DFT results

reaction Rh(MeCp)(chd)* + O* → Rh(cyclo[C(CH2)CHCHCHCH])(chd)* + OH* on Rh(211) precovered with 7.9 O per nm², 1.78 nm² cell, chd: 1,3-cyclohexadiene
functional: RPBE//rev-vdW-DF2
remark: the layer rearranges into a higher form than its reference, and a lower one may exist; an adsorbate's ring lies on the surface, and has nearly left its metal
activation barrier from the separately adsorbed reactants: 0.91 eV

the reaction Ru(acac)2(CO)2* + O* → Ru(acac)(CO)2* + CH3C(O)2CHC(CH3)O* on Ru(0001) precovered with 7.5 O per nm², 1.59 nm² cell, acac: acetylacetonate
functional: RPBE//rev-vdW-DF2
remark: the barrier may be too low, as DFT didn't follow the whole path; DFT didn't follow the whole path
activation barrier from the separately adsorbed reactants: 2.37 eV

reaction IrCl(CO)3* + Zn* → Ir(CO)3* + ZnCl* on Ir(111) precovered with 15.5 Zn per nm², slab area 1.03 × 10⁻¹⁴ cm² per cell
functional: rev-vdW-DF2
remark: this method missed its lab check on clean surfaces' barriers; it may split as it lands; the barrier may be too low, as DFT didn't follow the whole path; DFT didn't follow the whole path
activation barrier from the separately adsorbed reactants: 0.14 eV